Simulation summary

SbO5P (001) surface [C2/c, #15], terminated by a half layer of Sb over O; r²SCAN; surface energy 1.41 J/m2
Mg2B24C (100) surface [P-4n2, #118], terminated by 2 B over 2 B and B, from the bulk band edges; HSE06; electron affinity 2.73 eV
Mn3Tm2Si5 (110) surface [P4/mnc, #128], terminated by Si over Mn; r²SCAN; work function 4.78 eV
YBO3 (yttrium borate) [Cmcm, #63], (100)-oriented surface, terminated by O over B, from the bulk band edges; r²SCAN; electron affinity 0.60 eV
SrAl2S4 (strontium thioaluminate) [Cccm, #66], (010)-oriented surface, terminated by a half layer of Sr over S, from the bulk band edges; HSE06; ionization energy 5.12 eV
ilmenite-type zinc metatitanate, Ti_Zn; r2SCAN with HSE06 band edges (remark: further charges may be stable); unpaired electrons (charge +2) 0.00; unpaired electrons (charge +1) 1; unpaired electrons (charge 0) 2; unpaired electrons (charge -1) 3
Rb2PdH4 [P42/mnm], (201) surface, ending in H over half a plane of Rb, H and Pd, from the bulk band edges; HSE06; ionization energy 5.33 eV
In2Cu2PdNiZr2 (001) surface [P-4m2, #115], terminated by ZrIn over NiCu; r²SCAN; work function 4.09 eV
CuC2N3 (copper(I) dicyanamide) [Cmcm, #63], (010)-oriented surface, terminated by N over 2 C; r2SCAN+rVV10; outer atoms move out from slab middle (N) 0.02 Å
B2 ScIr [Pm-3m], (100) surface, ending in half a plane of Sc over Ir; r²SCAN; outer atoms move out from slab middle (Sc) -0.14 Å
Ti2PS10 [P21212, #18]; HSE06; theoretical layer band gap 1.75 eV
Al2Sr5Sb6 [Pnma, #62], N_Sb, site 8d at 0.17 0.56 0.17, in the growth that favours it most; r2SCAN+rVV10 with HSE06 band edges; formation energy with Fermi level in mid gap 2.88 eV